DFT results

crystal; system; functional; length of the new Si-C bond in the product [Å]; length of the new H-C bond in the product [Å]
otherwise H-covered 4H-SiC(0001) with bilayer steps; reaction SiH2Cl2(g) → SiHCl2* + H* (dissociative adsorption) at two neighbouring atoms of a step's edge (bare C and bare C), 2.62 nm² cell; r2SCAN+rVV10; 1.90; 1.10